When the reaction OH* + BuSH → SBu* + H2O (BuSH = butanethiol) on amorphous TiO2 with 4.1×10¹⁴ OH/cm² (lateral cell area: 1.46 nm²) is calculated with r²SCAN+rVV10 (remark: one patch of a glass that a learned potential made), the length of the Ti-S bond created by the reaction, measured in the product is 2.64 angstrom.